According to HSE, Pd4Ag3 [I4/mmm] (on the lattice of Au4Ag3) has a calculated electronic band gap of 0.0 eV.